DD-PBE0 + transition-state theory with r²SCAN prefactors gives an O vacancy in amorphous InGaZnO4 (cooled at 270 K/ps) (remark: a learned potential made the glass; not checked against measurements) a standard deviation over samples of the activation energy of the defect's diffusivity (charge +2, 100 to 400 °C) of 0.31 eV.